Simulation summary

Q: What does DFT (r2SCAN) give for WMo4Ni (P-1)?
A: The elastic Debye temperature θD is 381.0 K.

Q: What does BEEF-vdW give for Cd2Pb2PAs3 (C2)?
A: The GH is 17.55 GPa, the Hill-averaged Young's modulus is 45.96 GPa, the maximum phonon frequency at Γ (simulation cell) is 258.0 cm⁻¹, the Voigt-Reuss-Hill Poisson ratio ν_VRH is 0.309, the vL (polycrystal) is 3.261 km/s and the transverse sound velocity vt of the polycrystalline aggregate is 1.713 km/s.